Computed values

iron aluminum bismuth nitride (Fe6AlBiN2) (space group Fm-3m, cubic); DFT (PBE); DOS within ~0.2 eV of E_F: 0.725 states/eV per atom; spin polarization ratio near the Fermi energy: -53.10 %; maximum local spin moment: 1.976 μB